Ti2Cr2AgCuS8 (No. 44) by DFT (r2SCAN) => average nearest-neighbor distance around Ag (CN = 4) 2.412 Å
rock-salt PbTe (1 1 0) surface, film 9.2 angstroms in thickness by vdW-DF2 => VBM depth below vacuum 4.80 eV; vs expt.: PbTe (Fm-3m): ionisation energy 4.9 eV (photoemission threshold)